{"compound": "Nb4Ru3Al", "space_group": "No. 123", "method": "DFT (PBEsol)", "density of states within about 0.2 eV of the Fermi energy [states/eV per atom]": 1.071, "G_H [GPa]": 60.19, "isotropic Young's modulus in the Voigt–Reuss–Hill (VRH) scheme [GPa]": 164.0, "elastic stiffness c11 [GPa]": 300.8, "elastic stiffness c12 [GPa]": 126.1, "elastic stiffness c13 [GPa]": 167.2}
{"compound": "PdPt", "space_group": "C2/m", "method": "DFT (PBEsol)", "density of states within about 0.2 eV of the Fermi energy [states/eV per atom]": 1.903, "mean Fermi velocity ⟨v_F⟩ [10⁵ m/s]": 2.979}
{"compound": "TiNi4Ga", "space_group": "No. 65", "system": "fixed ScNi4Ga cell", "method": "DFT (PBEsol)", "density of states within about 0.2 eV of the Fermi energy [states/eV per atom]": 0.850, "direction-averaged Drude plasma frequency [eV]": 4.138, "ρ × λ (directional average) [10⁻¹⁶ Ω m²]": 9.714}
{"compound": "A15 Ta3Sn", "system": "ε_biax = -3.6% in the (001) plane", "method": "HSE12s", "density of states within about 0.2 eV of the Fermi energy [states/eV per atom]": 0.742, "strain energy per atom [meV/atom]": 64.66, "average of the two in-plane principal stresses (tension taken as positive) [GPa]": -15.79}